SevenNet-0 (machine-learned potential) gives PbNi₇ (P6̄m2, no. 187) a stiffness matrix element C44 of 49.94 GPa, a ν (Hill average) of 0.359, an isotropic aggregate VP of 4.587 km/s, a transverse wave speed cT in a polycrystalline solid of 2.148 km/s and a Debye temperature ΘD from the average sound velocity of 311.8 K.
PET-MAD-S 1.6 (machine-learned potential) gives TaBaO₃ (Pm3̄m, no. 221) a Hill-averaged shear modulus GH of 99.82 GPa, a VRH Young's modulus of 252.0 GPa, a stiffness matrix element C11 of 368.9 GPa, a stiffness matrix element C12 of 80.50 GPa, a stiffness matrix element C44 of 77.74 GPa and a ν (Hill average) of 0.262.